DFT results

HPC-Bi2O3, n-type carriers by HSE06 + SOC -> thermoelectric power at 600 K and a carrier density of 1e+18 cm⁻³ -547 μV/K, thermoelectric power at 600 K and a carrier density of 1e+19 cm⁻³ -353 μV/K, thermoelectric power at 600 K and a carrier density of 1e+20 cm⁻³ -186 μV/K, thermoelectric power at 600 K and a carrier density of 1e+21 cm⁻³ -65 μV/K
Ba4Se3Si2Te5 [P1, triclinic], n-type carriers by HSE06 + SOC -> thermoelectric power at 600 K and a carrier density of 1e+18 cm⁻³ -610 μV/K, thermoelectric power at 600 K and a carrier density of 1e+19 cm⁻³ -412 μV/K, thermoelectric power at 600 K and a carrier density of 1e+20 cm⁻³ -219 μV/K, thermoelectric power at 600 K and a carrier density of 1e+21 cm⁻³ -63 μV/K
As2OSr4 [I4/mmm, tetragonal], free holes by r2SCAN + SOC -> thermoelectric power at 600 K and a carrier density of 1e+18 cm⁻³ 641 μV/K, thermoelectric power at 600 K and a carrier density of 1e+19 cm⁻³ 443 μV/K, thermoelectric power at 600 K and a carrier density of 1e+20 cm⁻³ 249 μV/K, thermoelectric power at 600 K and a carrier density of 1e+21 cm⁻³ 97 μV/K
Ga2O6SiSr [C2/c, monoclinic], n-type carriers by HSE06 + SOC -> thermoelectric power at 600 K and a carrier density of 1e+18 cm⁻³ -476 μV/K, thermoelectric power at 600 K and a carrier density of 1e+19 cm⁻³ -281 μV/K, thermoelectric power at 600 K and a carrier density of 1e+20 cm⁻³ -112 μV/K
Hf3N2O3 [Cm, monoclinic], free holes by r2SCAN + SOC -> thermoelectric power at 600 K and a carrier density of 1e+18 cm⁻³ 754 μV/K, thermoelectric power at 600 K and a carrier density of 1e+19 cm⁻³ 556 μV/K, thermoelectric power at 600 K and a carrier density of 1e+20 cm⁻³ 359 μV/K, thermoelectric power at 600 K and a carrier density of 1e+21 cm⁻³ 170 μV/K
GaNi2SbZr2 [I-42d, tetragonal], n-type carriers by HSE06 + SOC -> thermoelectric power at 600 K and a carrier density of 1e+18 cm⁻³ -593 μV/K, thermoelectric power at 600 K and a carrier density of 1e+19 cm⁻³ -425 μV/K, thermoelectric power at 600 K and a carrier density of 1e+20 cm⁻³ -234 μV/K, thermoelectric power at 600 K and a carrier density of 1e+21 cm⁻³ -77 μV/K
AsInOSr [P6_3mc, hexagonal], free holes by HSE06 + SOC -> thermoelectric power at 600 K and a carrier density of 1e+18 cm⁻³ 517 μV/K, thermoelectric power at 600 K and a carrier density of 1e+19 cm⁻³ 323 μV/K, thermoelectric power at 600 K and a carrier density of 1e+20 cm⁻³ 158 μV/K, thermoelectric power at 600 K and a carrier density of 1e+21 cm⁻³ 71 μV/K
Ba4Bi2O [P2_1/m, monoclinic], free holes by r2SCAN + SOC (remark: The undoped crystal's own electrons and holes change the coefficient by 10 μV/K or more up to 10¹⁸ per cm³ at 600 K and up to 10¹⁹ at 900 K, and the second set's often at heavier doping and lower temperature too. Those values hang on the gap, and on giving electrons and holes the same relaxation time. r2SCAN usually makes a gap too narrow. HSE06 gives these bands a gap of 0.61 eV) -> thermoelectric power at 600 K and a carrier density of 1e+18 cm⁻³ 530 μV/K, thermoelectric power at 600 K and a carrier density of 1e+19 cm⁻³ 349 μV/K, thermoelectric power at 600 K and a carrier density of 1e+20 cm⁻³ 171 μV/K, thermoelectric power at 600 K and a carrier density of 1e+21 cm⁻³ 39 μV/K
Lu2O7Zr2 [C2/m, monoclinic], free holes by r2SCAN + SOC -> thermoelectric power at 600 K and a carrier density of 1e+18 cm⁻³ 794 μV/K, thermoelectric power at 600 K and a carrier density of 1e+19 cm⁻³ 596 μV/K, thermoelectric power at 600 K and a carrier density of 1e+20 cm⁻³ 398 μV/K, thermoelectric power at 600 K and a carrier density of 1e+21 cm⁻³ 207 μV/K
As5ITe7 [Cm, monoclinic], n-type carriers by r2SCAN + SOC (remark: The undoped crystal's own electrons and holes change the coefficient by 10 μV/K or more up to 10¹⁹ per cm³ at 600 K and up to 10²⁰ at 900 K, and the second set's often at heavier doping and lower temperature too. Those values hang on the gap, and on giving electrons and holes the same relaxation time. r2SCAN usually makes a gap too narrow. HSE06 gives these bands a gap of 0.57 eV) -> thermoelectric power at 600 K and a carrier density of 1e+18 cm⁻³ -258 μV/K, thermoelectric power at 600 K and a carrier density of 1e+19 cm⁻³ -331 μV/K, thermoelectric power at 600 K and a carrier density of 1e+20 cm⁻³ -174 μV/K, thermoelectric power at 600 K and a carrier density of 1e+21 cm⁻³ -57 μV/K
AsPSnZn [I2_12_12_1, orthorhombic], free holes by HSE06 + SOC -> thermoelectric power at 600 K and a carrier density of 1e+18 cm⁻³ 566 μV/K, thermoelectric power at 600 K and a carrier density of 1e+19 cm⁻³ 371 μV/K, thermoelectric power at 600 K and a carrier density of 1e+20 cm⁻³ 196 μV/K, thermoelectric power at 600 K and a carrier density of 1e+21 cm⁻³ 77 μV/K
BaCu2P4 [Fddd, orthorhombic], free holes by r2SCAN + SOC (remark: The undoped crystal's own electrons and holes change the coefficient by 10 μV/K or more up to 10²¹ per cm³ at 300 K, up to 10²¹ at 600 K and up to 10²¹ at 900 K, and the second set's often at heavier doping and lower temperature too. Those values, of which some even have their sign reversed, hang on the overlap, and on giving electrons and holes the same relaxation time. r2SCAN can close a real gap. HSE06 gives these bands no gap) -> thermoelectric power at 600 K and a carrier density of 1e+18 cm⁻³ 1 μV/K, thermoelectric power at 600 K and a carrier density of 1e+19 cm⁻³ 1 μV/K, thermoelectric power at 600 K and a carrier density of 1e+20 cm⁻³ 5 μV/K, thermoelectric power at 600 K and a carrier density of 1e+21 cm⁻³ 29 μV/K
Ga2S2Se [Imm2, orthorhombic], free holes by HSE06 + SOC -> thermoelectric power at 600 K and a carrier density of 1e+18 cm⁻³ 646 μV/K, thermoelectric power at 600 K and a carrier density of 1e+19 cm⁻³ 448 μV/K, thermoelectric power at 600 K and a carrier density of 1e+20 cm⁻³ 256 μV/K, thermoelectric power at 600 K and a carrier density of 1e+21 cm⁻³ 95 μV/K
ordered In0.5Al0.5Sb [I-42d, tetragonal], free holes by r2SCAN + SOC (remark: The undoped crystal's own electrons and holes change the coefficient by 10 μV/K or more up to 10¹⁸ per cm³ at 900 K, and the second set's often at heavier doping and lower temperature too. Those values hang on the gap, and on giving electrons and holes the same relaxation time. r2SCAN usually makes a gap too narrow. HSE06 gives these bands a gap of 1.15 eV) -> thermoelectric power at 600 K and a carrier density of 1e+18 cm⁻³ 518 μV/K, thermoelectric power at 600 K and a carrier density of 1e+19 cm⁻³ 322 μV/K, thermoelectric power at 600 K and a carrier density of 1e+20 cm⁻³ 149 μV/K, thermoelectric power at 600 K and a carrier density of 1e+21 cm⁻³ 54 μV/K
ordered SrSe0.5S0.5 [P4/mmm, tetragonal], n-type carriers by r2SCAN + SOC -> thermoelectric power at 600 K and a carrier density of 1e+18 cm⁻³ -584 μV/K, thermoelectric power at 600 K and a carrier density of 1e+19 cm⁻³ -386 μV/K, thermoelectric power at 600 K and a carrier density of 1e+20 cm⁻³ -197 μV/K, thermoelectric power at 600 K and a carrier density of 1e+21 cm⁻³ -60 μV/K
AlSb3Sr3 [Cmce, orthorhombic], free holes by r2SCAN + SOC (remark: The undoped crystal's own electrons and holes change the coefficient by 10 μV/K or more up to 10¹⁹ per cm³ at 900 K, and the second set's often at heavier doping and lower temperature too. Those values hang on the gap, and on giving electrons and holes the same relaxation time. r2SCAN usually makes a gap too narrow. HSE06 gives these bands a gap of 0.83 eV) -> thermoelectric power at 600 K and a carrier density of 1e+18 cm⁻³ 556 μV/K, thermoelectric power at 600 K and a carrier density of 1e+19 cm⁻³ 368 μV/K, thermoelectric power at 600 K and a carrier density of 1e+20 cm⁻³ 182 μV/K, thermoelectric power at 600 K and a carrier density of 1e+21 cm⁻³ 45 μV/K
BaGaS4Y [P2_1/m, monoclinic], free holes by HSE06 + SOC -> thermoelectric power at 600 K and a carrier density of 1e+18 cm⁻³ 641 μV/K, thermoelectric power at 600 K and a carrier density of 1e+19 cm⁻³ 443 μV/K, thermoelectric power at 600 K and a carrier density of 1e+20 cm⁻³ 249 μV/K, thermoelectric power at 600 K and a carrier density of 1e+21 cm⁻³ 72 μV/K
Wadsley–Roth Nb9O25P [I-4, tetragonal], free holes by HSE06 + SOC -> thermoelectric power at 600 K and a carrier density of 1e+18 cm⁻³ 722 μV/K, thermoelectric power at 600 K and a carrier density of 1e+19 cm⁻³ 524 μV/K, thermoelectric power at 600 K and a carrier density of 1e+20 cm⁻³ 327 μV/K, thermoelectric power at 600 K and a carrier density of 1e+21 cm⁻³ 140 μV/K
F6SiSr [R-3m, rhombohedral], free holes by HSE06 + SOC -> thermoelectric power at 600 K and a carrier density of 1e+18 cm⁻³ 732 μV/K, thermoelectric power at 600 K and a carrier density of 1e+19 cm⁻³ 533 μV/K, thermoelectric power at 600 K and a carrier density of 1e+20 cm⁻³ 337 μV/K, thermoelectric power at 600 K and a carrier density of 1e+21 cm⁻³ 153 μV/K
Cs2Mg(H2P2O7)2·2H2O [P-1, triclinic], n-type carriers by HSE06 + SOC -> thermoelectric power at 600 K and a carrier density of 1e+18 cm⁻³ -493 μV/K, thermoelectric power at 600 K and a carrier density of 1e+19 cm⁻³ -297 μV/K, thermoelectric power at 600 K and a carrier density of 1e+20 cm⁻³ -123 μV/K
Sr(OH)2·H2O [Pmc2_1, orthorhombic], n-type carriers by HSE06 + SOC -> thermoelectric power at 600 K and a carrier density of 1e+18 cm⁻³ -492 μV/K, thermoelectric power at 600 K and a carrier density of 1e+19 cm⁻³ -297 μV/K, thermoelectric power at 600 K and a carrier density of 1e+20 cm⁻³ -123 μV/K
rock-salt ErSb [Fm-3m, cubic], free holes by r2SCAN + SOC (remark: The undoped crystal's own electrons and holes change the coefficient by 10 μV/K or more up to 10²¹ per cm³ at 300 K, up to 10²¹ at 600 K and up to 10²¹ at 900 K, and the second set's often at heavier doping and lower temperature too. Those values, of which some even have their sign reversed, hang on the overlap, and on giving electrons and holes the same relaxation time. r2SCAN can close a real gap. In the DFT code and without spin-orbit coupling, HSE06 gives these bands no gap) -> thermoelectric power at 600 K and a carrier density of 1e+18 cm⁻³ -13 μV/K, thermoelectric power at 600 K and a carrier density of 1e+19 cm⁻³ -13 μV/K, thermoelectric power at 600 K and a carrier density of 1e+20 cm⁻³ -12 μV/K, thermoelectric power at 600 K and a carrier density of 1e+21 cm⁻³ 5 μV/K
C6H6CuN5 [Pmmn, orthorhombic], free holes by r2SCAN + SOC -> thermoelectric power at 600 K and a carrier density of 1e+18 cm⁻³ 778 μV/K, thermoelectric power at 600 K and a carrier density of 1e+19 cm⁻³ 580 μV/K, thermoelectric power at 600 K and a carrier density of 1e+20 cm⁻³ 381 μV/K, thermoelectric power at 600 K and a carrier density of 1e+21 cm⁻³ 179 μV/K
AlO4Sb [Cmmm, orthorhombic], n-type carriers by HSE06 + SOC -> thermoelectric power at 600 K and a carrier density of 1e+18 cm⁻³ -437 μV/K, thermoelectric power at 600 K and a carrier density of 1e+19 cm⁻³ -244 μV/K, thermoelectric power at 600 K and a carrier density of 1e+20 cm⁻³ -88 μV/K
CCa4N4 [Pnma, orthorhombic], free holes by HSE06 + SOC -> thermoelectric power at 600 K and a carrier density of 1e+18 cm⁻³ 756 μV/K, thermoelectric power at 600 K and a carrier density of 1e+19 cm⁻³ 558 μV/K, thermoelectric power at 600 K and a carrier density of 1e+20 cm⁻³ 359 μV/K, thermoelectric power at 600 K and a carrier density of 1e+21 cm⁻³ 160 μV/K
C4H7InO5 [Cmcm, orthorhombic], free holes by r2SCAN + SOC -> thermoelectric power at 600 K and a carrier density of 1e+18 cm⁻³ 747 μV/K, thermoelectric power at 600 K and a carrier density of 1e+19 cm⁻³ 549 μV/K, thermoelectric power at 600 K and a carrier density of 1e+20 cm⁻³ 351 μV/K, thermoelectric power at 600 K and a carrier density of 1e+21 cm⁻³ 158 μV/K
SrB2O4 [P21/c], holes by HSE06 + SOC (remark: The holes are so heavy that they may hop rather than move in bands, which the calculation assumes) -> thermoelectric power at 600 K and a carrier density of 1e+18 cm⁻³ 835 μV/K, thermoelectric power at 600 K and a carrier density of 1e+19 cm⁻³ 636 μV/K, thermoelectric power at 600 K and a carrier density of 1e+20 cm⁻³ 438 μV/K, thermoelectric power at 600 K and a carrier density of 1e+21 cm⁻³ 240 μV/K
ordered Mg2Ge0.5Si0.5 [P4/mmm, tetragonal], n-type carriers by r2SCAN + SOC (remark: The undoped crystal's own electrons and holes change the coefficient by 10 μV/K or more up to 10¹⁹ per cm³ at 600 K and up to 10¹⁹ at 900 K, and the second set's often at heavier doping and lower temperature too. Those values hang on the gap, and on giving electrons and holes the same relaxation time. r2SCAN usually makes a gap too narrow. HSE06 gives these bands a gap of 0.39 eV) -> thermoelectric power at 600 K and a carrier density of 1e+18 cm⁻³ -92 μV/K, thermoelectric power at 600 K and a carrier density of 1e+19 cm⁻³ -250 μV/K, thermoelectric power at 600 K and a carrier density of 1e+20 cm⁻³ -138 μV/K
wadsleyite (Mg2O4Si), free holes by HSE06 + SOC -> thermoelectric power at 600 K and a carrier density of 1e+18 cm⁻³ 738 μV/K, thermoelectric power at 600 K and a carrier density of 1e+19 cm⁻³ 540 μV/K, thermoelectric power at 600 K and a carrier density of 1e+20 cm⁻³ 340 μV/K, thermoelectric power at 600 K and a carrier density of 1e+21 cm⁻³ 135 μV/K
AgInGa4Te8 [C2], electrons by r2SCAN + SOC (remark: The undoped crystal's own electrons and holes change the coefficient by 10 μV/K or more up to 10¹⁸ per cm³ at 600 K and up to 10¹⁹ at 900 K, and the second set's often at heavier doping and lower temperature too. Those values hang on the gap, and on giving electrons and holes the same relaxation time. r2SCAN usually makes a gap too narrow. HSE06 gives these bands a gap of 0.75 eV) -> thermoelectric power at 600 K and a carrier density of 1e+18 cm⁻³ -392 μV/K, thermoelectric power at 600 K and a carrier density of 1e+19 cm⁻³ -245 μV/K, thermoelectric power at 600 K and a carrier density of 1e+20 cm⁻³ -98 μV/K
Tl2Au2P2Se6 [C2/m], holes by r2SCAN + SOC (remark: The undoped crystal's own electrons and holes change the coefficient by 10 μV/K or more up to 10¹⁸ per cm³ at 900 K, and the second set's often at heavier doping and lower temperature too. Those values hang on the gap, and on giving electrons and holes the same relaxation time. r2SCAN usually makes a gap too narrow. HSE06 gives these bands a gap of 1.55 eV) -> thermoelectric power at 600 K and a carrier density of 1e+18 cm⁻³ 650 μV/K, thermoelectric power at 600 K and a carrier density of 1e+19 cm⁻³ 453 μV/K, thermoelectric power at 600 K and a carrier density of 1e+20 cm⁻³ 260 μV/K, thermoelectric power at 600 K and a carrier density of 1e+21 cm⁻³ 84 μV/K
elpasolite Cs2F6NaY, n-type carriers by HSE06 + SOC -> thermoelectric power at 600 K and a carrier density of 1e+18 cm⁻³ -482 μV/K, thermoelectric power at 600 K and a carrier density of 1e+19 cm⁻³ -287 μV/K, thermoelectric power at 600 K and a carrier density of 1e+20 cm⁻³ -115 μV/K